{"compound": "aqueous species Co(C2H8N2)3²⁺", "system": "octahedral, quartet, ligand bound by 6 amine N; ligand, in any protonation state: ethylenediamine", "method": "ωB97M-V/SMD//B3LYP-D4 with no outer waters", "Co-N(amine) bond order (Wiberg)": 0.18}